First-principles data

r2SCAN with semicore states gives an O atom (bonded to 1 Ga and 3 Zn at 1.93 to 2.36 Å) in amorphous InGaZnO4 of low density (5.53 g/cm³) (defect-free, quenched sample 5) (remark: such values missed their lab check; a learned potential made the glass) a ¹⁷O quadrupole coupling C_Q (eQV_zz/h) of 3.63 MHz.